First-principles data

Crystal & Space group & System & Functional & Remark & Result \\
\hline
NiHf₂N₂ & P3̄m1 & - & r2SCAN & - & formation energy -1.03 eV/atom \\
WRh2Zn & I4/mmm & (112) surface & the study of adsorption in HSE06 (starting from r2SCAN's structures) & - & ΔE_H* (HSE06) -0.86 eV; E_ads of CO (HSE06) -2.015 eV; HSE06 adsorption energy of H relative to that of CO 1.16 eV \\
Ge₂Te & Cmcm & - & rVV10 & - & formation energy 0.01 eV/atom \\
YSe₂ & Immm & - & r2SCAN+rVV10 & - & V/N 25.4 Å^3/atom \\
ordered ZnTe₀.₂₅Se₀.₇₅ & I4̄2m & - & HSE06 & - & theoretical lowest direct bandgap 2.30 eV \\
Cu₂MgSiTe₃S & Cm & - & DD-r2SCANH with spin-orbit coupling & - & difference between the lowest direct and fundamental band gaps (E_dir − Eg) in DD-r2SCANH 0.05 eV \\
LiNdTi₂O₆ & Pmc2₁ & - & r2SCAN & - & shear modulus of elasticity 72 GPa; elastic modulus 185 GPa \\
InAlS₃ & P6₁ & - & r2SCAN & - & D_calc 3.32 g/cc; energy above the convex hull of competing phases -11 meV per atom; E_coh per atom 3.99 eV/atom \\
β-SrCN₂ & - & - & HSE06 & - & theoretical lowest direct bandgap 5.36 eV \\
Ca2NiPtP2 & Pmc21 & interstitial C & r2SCAN & for that concentration alone & C binding energy (one added atom) -2.77 eV \\
BaSb₂F₁₂ & P1̄ & - & HSE06 & - & theoretical lowest direct bandgap 7.38 eV; theoretical energy gap including spin-orbit interaction 7.39 eV \\
LuAl₃C₃ & P6₃/mmc & - & r2SCAN & - & formation energy -0.47 eV/atom \\
Rb₂CaF₄ & I4/mmm & - & r2SCAN & - & incompressibility 41 GPa \\
LiNi4O5 & C2/m & (31-2) surface & r2SCAN & - & WF 4.64 eV \\
SrY₂Se₃ & P3̄m1 & - & r2SCAN & - & D_calc 5.38 g/cc; energy above the convex hull of competing phases 11 meV per atom; E_coh per atom 5.06 eV/atom; N(EF) 0.34 per eV per atom \\
K₃PdHg₂ & Pnma & - & r2SCAN & - & incompressibility 13 GPa \\